Calculated properties

compound & case & functional & remark & Ga–Se separation, Ga with coordination 4 [Å] & Ga–Te separation, Ga with coordination 4 [Å] & Ga–Se separation, Ga with coordination 6 [Å] & Ga–Te separation, Ga with coordination 6 [Å] \\
\hline
monolayer of Ga2Se2Te adopting the α-In2Se3 structure, layer sequence Se–Ga–Te–Ga–Se from top to bottom & relaxed from a polar start, fourfold metal below and sixfold above & r2SCAN+rVV10 & not checked against measurements; rough, as the gap is nearly or fully closed; the polar form is unstable; another form is lower than the polar one & 2.49 & 2.54 & 2.54 & 2.85 \\